Within r2SCAN, half-Heusler ScNiSb (F-43m) is found to have a calculated smallest direct gap of 1.33 eV.

Within G0W0 with spin-orbit coupling, RbScHf<sub>2</sub>O<sub>6</sub> (P3m1, No. 156) is found to have a calculated band-gap energy of 5.83 eV.

LiAgF4 (C2/m) was studied in HSE06, where its magnetization M equals 0.00 μ_B/atom.

EuPtGaSn (Cmc2<sub>1</sub>, No. 36) was studied in r2SCAN, where its shear modulus G equals 34 GPa and its Young's modulus equals 87 GPa.

LaCuAs<sub>2</sub> (P4/nmm, No. 129) was studied in r2SCAN, where its calculated band-gap energy equals 0.00 eV.

Ba<sub>2</sub>EuI<sub>4</sub>Cl<sub>2</sub> (C2/c, No. 15) was studied in PBE, where its calculated smallest direct gap equals 1.29 eV.

BaOsIr<sub>5</sub>P<sub>2</sub> (P4/mmm, No. 123) was studied in r2SCAN, where its density equals 14.43 g/cm3, its E<sub>coh</sub> per atom equals 6.36 eV atom⁻¹ and its density of states at the Fermi level equals 0.47 per eV per atom.

Within PBE+D3, P2NH3S2 (P1) is found to have a mean atomic volume of 15.9 Å3/atom.

Within r²SCAN+D4, AuTeI (P2<sub>1</sub>/c, No. 14) is found to have a density of 7.46 g/cm3 and a decomposition energy ΔE<sub>d</sub> (compound minus competing phases) of -38 meV atom⁻¹.

PbHfS<sub>3</sub> (Pnma, No. 62) was studied in r2SCAN, where its shear modulus G equals 39 GPa and its Young's modulus equals 102 GPa.

Rb5AuBi2 (C2/m) was studied in r2SCAN, where its density equals 4.66 g/cm3, its decomposition energy ΔE<sub>d</sub> (compound minus competing phases) equals 5 meV atom⁻¹ and its E<sub>coh</sub> per atom equals 1.97 eV atom⁻¹.

CuB5S4 (I-4, no. 82) was studied in PBE, where its magnetization M equals 0.00 μ_B/atom.

Within DD-RSH-CAM with spin-orbit coupling, K<sub>3</sub>ZnH<sub>5</sub> (I4/mcm, No. 140) is found to have a calculated band-gap energy of 6.51 eV.

AgAuIn<sub>2</sub>Te<sub>4</sub> (P-42m, No. 111) was studied in r²SCAN+rVV10, where its ΔE<sub>f</sub> equals -0.29 eV atom⁻¹.

KAuO<sub>2</sub> (Immm, No. 71) (compare: structure) was studied in PBEsol against the same structure, where its PBEsol energy relative to the lower-energy structure in its trial report equals -4 meV atom⁻¹.

Within HSE06, BaSrSbCl (Pnma, No. 62) is found to have a calculated band-gap energy of 1.78 eV.